Computed values

Compound	Symmetry	Case	Functional	Result
AlN	No. 186	ordered alloy with Y substituting for 1 of 8 Al atoms, WZ structure, P3m1 Al7YN8 cell, charge state q = 0, (10-10)[-12-10] shear loading, other σ_ij = 0	r²SCAN	volume change (at 21% shear strain) -2.1 %; volume change (at 24.5% shear strain) -2.8 %; volume change (at 28% shear strain) -3.5 %
GaAs	No. 216	ordered alloy with Al substituting for 1 of 4 Ga atoms, electrically neutral P-43m cell of Ga3AlAs4, shear loading along [11-2] on (111), fully relaxed apart from the imposed shear	r²SCAN	volume change (at 42% shear strain) -5.2 %; volume change (at 45.5% shear strain) -6.2 %; volume change (at 49% shear strain) -7.6 %
Si	No. 227	ordered alloy with Sn substituting for 1 of 32 Si atoms, electrically neutral I-43m cell of Si31Sn, shear loading along [11-2] on (111), fully relaxed apart from the imposed shear	r²SCAN	volume change (at 1.4% shear strain) 0.0 %; volume change (at 3.5% shear strain) 0.0 %; volume change (at 7% shear strain) -0.1 %; volume change (at 10.5% shear strain) -0.3 %; volume change (at 14% shear strain) -0.6 %; volume change (at 17.5% shear strain) -1.0 %
NiSi	No. 62	structure type MnP, lattice parameters b < a < c, [101] tensile test under uniaxial stress conditions	r²SCAN	volume change (at 1% tensile strain) 0.4 %; volume change (at 2.5% tensile strain) 1.0 %; volume change (at 3.1% tensile strain) 1.2 %; volume change (at 3.8% tensile strain) 1.3 %